r²SCAN shifted to the HSE06 gap predicts that Cu1 K3 O3 in P-1, triclinic has a computed optical absorption onset relative to Eg of 0.06 eV, a direct absorption edge (α = 10 μm⁻¹) of 2.75 eV, an absorption coefficient at 589 nm from direct transitions of 0.00 per μm and a theoretical maximum power conversion efficiency of a 0.5 μm thick solar cell from direct absorption of 8.1 %.